We ran r²SCAN on ZnO2 (Pnnm) and found that its net spin moment is 0.00 Bohr magnetons per atom.
We ran r2SCAN+rVV10 on Pt2MoP7F24 (R3m, no. 160) (remark: the magnetic order is undecided) and found that its net spin moment is 0.09 Bohr magnetons per atom.
We ran r²SCAN on CuAg14Sn (Pmmm, no. 47) and found that its formation enthalpy is 0.04 eV/atom.
We ran r2SCAN+rVV10 on Sc2Si2Te3Se2S (P1, no. 1) and found that its ρ is 4.37 g/cc, its energy above the convex hull of competing phases is 53 meV per atom and its cohesive energy is 4.43 eV/atom.
We ran r2SCAN+rVV10 on SiBCP (R3m) and found that its calculated E_g^dir is 2.77 eV.
We ran the study of adsorption in HSE06 (starting from r2SCAN's structures) on the (01-18) surface of Sc3AlN4 (R-3m, no. 166) (slab: large) (remark: at this coverage) and found that its hybrid-DFT (HSE06) adsorption energy for *H is 0.08 eV.
We ran r²SCAN on the (01-12) surface of Nb2C (P-3m1, no. 164) and found that its E_surf is 2.70 J m-2.
When K4SnS4 (P-421c) is calculated with r2SCAN+rVV10, the atomic volume is 30.3 A^3/atom.